Crystal & Space group & Functional & Formation energy from the elements [eV/atom] \\
\hline
Zn3Sn3Se4Te2 & P3m1 & GGA-PBEsol & -0.30 \\